Computed values

When ordered Mg0.5Cd0.5S0.5Se0.5 [Pmm2] (pressurized to 1.5 GPa) is calculated with r2SCAN, the maximum distance from Mg to its first-shell neighbors is 2.536 angstrom and the relative volume variation is -2.517 %. We ran r2SCAN on Mg3ZnO4 [Pmm2] (at 4 GPa) and found that its maximum distance from Mg to its first-shell neighbors is 2.092 angstrom and its relative volume variation is -2.557 %. When MgZrCo [Cmcm] (pressurized to 3 GPa) is calculated with r2SCAN, the maximum distance from Mg to its first-shell neighbors is 2.569 angstrom and the relative volume variation is -3.665 %. We ran r2SCAN on ordered Mg0.25Hg0.75S0.5Te0.5 [Pm] ((001) plane strained biaxially by +1.6%) and found that its maximum distance from Mg to its first-shell neighbors is 2.425 angstrom and its out-of-plane strain ε⊥ for the (001) orientation is -1.820 %. When MgZnS2 [Pna21] (+0.5% biaxial strain in the (001) plane) is calculated with r2SCAN, the maximum distance from Mg to its first-shell neighbors is 2.458 angstrom and the out-of-plane strain ε⊥ for the (001) orientation is -0.391 %. When Mg6IrRh2Cu3 [C2/m] (pressurized to 12 GPa) is calculated with r2SCAN, the maximum distance from Mg to its first-shell neighbors is 3.073 angstrom and the relative volume variation is -8.761 %. We ran r2SCAN on CaMg5Se6 [C2/m] (at 4 GPa) and found that its maximum distance from Mg to its first-shell neighbors is 2.744 angstrom and its relative volume variation is -5.504 %. We ran r2SCAN on Mg4TaNbN6 [Cm] (+0.8% biaxial strain in the (100) plane) and found that its maximum distance from Mg to its first-shell neighbors is 2.154 angstrom and its out-of-plane strain ε⊥ for the (100) orientation is -0.710 %. When Mg3Hf3NiPd5 [Cmm2] (pressurized to 4 GPa) is calculated with r2SCAN, the maximum distance from Mg to its first-shell neighbors is 3.298 angstrom and the relative volume variation is -3.323 %. We ran r2SCAN on MgB2C2 [Pnnm] (pressurized to 15 GPa) and found that its maximum distance from Mg to its first-shell neighbors is 2.374 angstrom and its relative volume variation is -9.668 %.